Computed values

CuAl2Cr3Se8 (space group R3m), at 600 K by r²SCAN → phononic part of the thermal conductivity for heat flow along the crystallographic a axis 4.2 W/m-K, κL along b 4.2 W/m-K, κL along c 4.0 W/m-K
MgCr₂O₄ (space group Cmcm, no. 63), 300 K by r2SCAN+U → lattice contribution to the thermal conductivity 12 W/m-K, isotopically pure lattice thermal conductivity 12 W/m-K, lattice thermal conductivity including grain-boundary scattering (100 nm grains) 7.7 W/m-K, phonon thermal diffusivity Dph 3.7 mm²/s, isochoric heat capacity Cv 3.21 MJ/(m³ K), heat-capacity-weighted anharmonic linewidth-to-frequency ratio in percent 2.3